We ran scalar-relativistic ωB97M-V on an isolated neutral O–Pb atom pair (lowest state found, impact parameter b = 0, vs. Ecm) (remark: not checked against measurements) and found that its distance of closest approach at 300 eV is 0.724 Å, its distance of closest approach at 1000 eV is 0.507 Å and its distance of closest approach at 3000 eV is 0.3407 Å.
We ran r²SCAN-D4//ωB97X-D3(BJ) on the reactant complex of the gas-phase abstraction Ru(C2H5)Cp(CO)2 + OH → Ru(C2H4)Cp(CO)2 + H2O (total electron spin 1/2) (remark: not checked against measurements) and found that its enthalpy relative to the separated reactants at 298 K is -16.6 kJ/mol.
When an added Al atom in a-SiBCN (8% H) (charge +3, Fermi level at the gap centre, ⟨lowest-energy site⟩ averaged over the simulation cells) is calculated with r²SCAN+rVV10 on r²SCAN geometries (remark: not checked against measurements; the glass is a bond-switching model; the guest binds to a flaw of the glass in some cells; the glass settled further in some cells), the insertion energy relative to bulk Al is 0.26 eV and the E_sol (ref. free Al atom) is -3.48 eV.
When a lone Al adatom on the Ru(0001)-(1×1)-H surface with H at the fcc sites is calculated with RPBE (remark: the same calculation in r2SCAN+rVV10 missed its lab check on metal adatoms), the adsorption energy relative to the free atom (negative = bound) is -2.336 eV.
We ran DFT-HSE06 on O-site As in baddeleyite (zirconium dioxide) (charge +2, spin 1/2, on the O site with 3 Zr at a mean 2.09 Å, about C1 symmetry, nucleus: Zr with 6 O at 2.03 to 2.34 Å and 1 As at 2.86 Å, 2.86 Å from the atom with the most spin) (remark: this charge is never the stable one; the isotropic part lacks core polarization) and found that its ⁹¹Zr dipolar hyperfine term T (A∥ = a_iso + 2T) is -10.1 MHz.
We ran B2GP-PLYP-D3(BJ)//ωB97X-D3(BJ) on the gas-phase dissociation iPrCpH → C7H9 (SMILES C[CH]C1=CC=CC1) + CH3 (parent molecule: 1-isopropylcyclopentadiene) (remark: not checked against measurements; spin-contaminated) and found that its bond cleavage energy at 0 K is 2.86 eV.
When Ga in place of one Si atom 2.7 Å below the Si-terminated hexagonal MoSi2(10-11) surface is calculated with RPBE on rescaled rev-vdW-DF2 geometries (remark: the same calculation in rev-vdW-DF2 missed its lab check on pure metals), the reaction energy of Ga-for-Si substitution by GaH3 gas, with 3/2 H2(g) and solid Si as by-products is -0.58 eV and the impurity segregation energy, E(this site) − E(same site type 4.5 Å deep) is 0.00 eV.
We ran DFT-HSE06 on Si-site Mg adjacent to Si-site B in alpha-quartz silicon dioxide (charge 0, spin 1/2, about C1 symmetry, nucleus: Si with 4 O at 1.57 to 1.66 Å, 4.27 Å from the atom with the most spin) and found that its N↑ − N↓ in the atom's Voronoi cell is 0.000 electrons.
We ran DFT-r2SCAN on the asymmetric 47° grain boundary (-1 0 1)/(0 0 -1) in MnP-type NiSi (remark: may depend on the cell's size) and found that its interfacial excess volume per unit area is 0.10 Å, its smallest distance between two Si atoms is 2.31 Å, its nearest-neighbor Si-Ni distance (shortest) is 2.20 Å and its smallest distance between two Ni atoms is 2.49 Å.
When a wurtzite AlN (0001) slab model (space group P63mc, 6 cation layers, no substrate) (2×2 lateral supercell (A = 33 Å²), Cl⁻ anions added on the positive polar face and H⁺ cations on the negative one, 4 per face) is calculated with r²SCAN+rVV10 (remark: not checked against measurements), the normalised mid-film polar displacement δ/δ_bulk along the bulk displacement direction is 114 %, the magnitude of the cation off-centring relative to the anions, parallel to the surface, at the centre of the film is 0.000 Å and the mid-film polar displacement δz (cations relative to anions, z toward the positive face) is 0.672 Å.
When polar orthorhombic (Pca21) ZrO2 with La on 6.25% of the cation sites and Nb on 6.25% of the cation sites ((001) film, biaxial strain ε = 0%, one quasi-random cation arrangement in a Zr28La2Nb2O64 cell) is calculated with r²SCAN+rVV10 (remark: not checked against measurements), the ⟨ε^S⟩, static relative permittivity is 27.8, the static relative permittivity εr along the film normal at constant strain is 30.5, the one third of the trace of the optical dielectric tensor is 5.12, the static k value along the long a-axis at fixed strain is 23.1, the ε22^S (static) is 30.0 and the εcc(0) at fixed strain, c being the polar axis is 30.5.
We ran DFT-r2SCAN on a Si DB with three Si nearest neighbours near the interface of Si(001)/SiO2/HfO2 (0.6 Å into the Si from interface 4, the lower (001) face of Si against SiO2, total charge 0, reaction: Si-H → bare Si + H on a nearby anion) (remark: one path at one site in one model; the products have a lower arrangement; the same calculation in HSE06 missed its lab check) and found that its activation energy for the reverse reaction, Ea,r is 0.18 eV and its total-energy change from initial to final state is 2.10 eV.
We ran RPBE//r²SCAN+rVV10 on the reaction Si3H8(g) → Si2H5* + SiH3* (dissociative adsorption) at two bonded surface atoms (bare Ge and bare Ge) on otherwise H-covered Ge(110) (1.36 nm² cell) (remark: not checked against measurements) and found that its ΔE_ads before reaction (negative if bound) is 0.32 eV and its product energy referenced to the separated reactants is -0.59 eV.
When an extra Na atom in amorphous SiO2 of low density (Fermi level at mid-gap) is calculated with DD-PBE0 on r²SCAN geometries (remark: not checked against measurements; the glass is a bond-switching model), the thermodynamically stable charge state is 1 e.
We ran LAK on r²SCAN geometries on an O atom (bonded to 1 In and 2 Zn; 2.60 Å from the defect) at interstitial H (charge -1; as H on metal; nearest metals Zn at 1.6 Å, In at 1.9 Å, Zn at 2.7 Å, Zn at 2.8 Å and Zn at 2.8 Å) in amorphous oxide of In and Zn in the atomic ratio 1:2 (remark: such values missed their lab check; a learned potential made the glass; the structure isn't a minimum in HSE06; usually not the lowest form at this charge) and found that its ¹⁷O C_Q is 3.07 MHz.
When MoCl5 adsorbed on a full inhibitor layer of pentanenitrile (bound by BuCN → C5H8N* + ½ H2; 2.6 per nm²), less one molecule per cell, on clean (110) surface of molybdenum (1.54 nm² surface unit cell, gas-phase pressure of 10 Pa) is calculated with transition-state theory on r²SCAN+rVV10 (remark: not checked against measurements; with estimated vibrations), the log10 θeq of the intact molecule at 400 °C, neglecting reactions is 0.0.